At the optB88-vdW//rev-vdW-DF2 level, BF2(ads) → BF(ads) + F(ads) on the Mo(110) surface (remark: the same calculation in rev-vdW-DF2 missed its lab check) shows an activation barrier from the adsorbed reactant of 0.29 eV.

According to r2SCAN+rVV10//rev-vdW-DF2, the reaction Ru(cod)* → Ru* + cod* on Ru(0001) (cod: 1,5-cyclooctadiene) (remark: the same calculation in rev-vdW-DF2 missed its lab check; DFT didn't follow the whole path) has an activation barrier from the adsorbed reactant of 1.44 eV.

According to r2SCAN+rVV10//rev-vdW-DF2, the reaction CH2C(O)CHCCHCH* → CH2C(O)CHCCHC* + H* on Rh(111) (remark: the same calculation in rev-vdW-DF2 missed its lab check; the slab's lower magnetic state isn't used) has an activation barrier from the adsorbed reactant of 0.51 eV.

According to optB88-vdW//rev-vdW-DF2, CH2CO(ads) → CH2C(ads) + O(ads) on the Ir(111) surface (remark: the same calculation in rev-vdW-DF2 missed its lab check) has an activation barrier from the adsorbed reactant of 1.35 eV and an energy of the transition state relative to the gas-phase reactant of -0.40 eV.

At the RPBE//rev-vdW-DF2 level, the elementary step CHCC* + * → CCC* + H* on θ-CuAl2(001) with Al termination (remark: the surface itself rearranges) shows an activation barrier from the adsorbed reactant of 2.07 eV.

According to optB88-vdW//rev-vdW-DF2, Cp–SiH3 bond cleavage in adsorbed cyclo[CH(SiH3)CHCHCHCH] on Si-terminated tetragonal MoSi2(112) (both fragments adsorbed) (remark: the same calculation in rev-vdW-DF2 missed its lab check; a much lower path may exist) has an activation barrier from the adsorbed reactant of 1.51 eV and an energy of the transition state relative to the gas-phase reactant of -0.24 eV.

According to optB88-vdW//rev-vdW-DF2, the reaction Ni(acac)2* → Ni(CH3C(O)CC(CH3)O)(acac)* + H* on Al/Ni-terminated NiAl(110) precovered with 1.2 acac per nm² (1.64 nm² cell, acac: acetylacetonate) (remark: the same calculation in rev-vdW-DF2 missed its lab check on clean surfaces' barriers) has an activation barrier from the adsorbed reactant of 1.64 eV and an energy of the transition state less that on the clean surface, both relative to the gas of -0.29 eV.

At the rev-vdW-DF2 level, the transfer of one chlorine atom from adsorbed Al(acac)Cl2 to the Al/Co-terminated CoAl(110) surface to form adsorbed Al(acac)Cl (acac: acetylacetonate) (remark: this method missed its lab check; the saddle has no imaginary mode on a rigid slab) shows an activation barrier from the adsorbed reactant of 0.30 eV and an energy of the transition state relative to the gas-phase reactant of -1.81 eV.

At the rev-vdW-DF2 level, CH3CHCH2* dissociation to CH3CHCH* + H* on Si-terminated PtSi(011) (cell axes ordered b < a < c) (remark: this method missed its lab check) shows an activation barrier from the adsorbed reactant of 1.60 eV and an energy of the transition state relative to the gas-phase reactant of -0.12 eV.

According to optB88-vdW//rev-vdW-DF2, the reaction star-C4* → CCC* + C* on Si-terminated tetragonal WSi2(112) (star-C4: three bare carbon atoms around a fourth) (remark: the same calculation in rev-vdW-DF2 missed its lab check; the surface itself rearranges) has an activation barrier from the adsorbed reactant of 0.74 eV.